Calculated properties

rSCAN gives a 2D slab of Bi$_{2}$SeTe$_{2}$ (2L, parallel, top-layer Te over bottom-layer Bi) a CBM depth below vacuum of 4.49 eV.
LDA predicts that a 2D slab of SeTeW (2L, parallel, top-layer Te over bottom-layer W) (remark: doubtful) has a CBM depth below vacuum of 4.49 eV.
HSE06@PBE gives a 2D slab of Br$_{2}$Pb (2L, parallel, top-layer Br over bottom-layer Pb) a CBM depth below vacuum of 4.01 eV.
rev-vdW-DF2 predicts that a sheet of MoS2 (two layers, parallel, S over S) has a CBM depth below vacuum of 4.39 eV.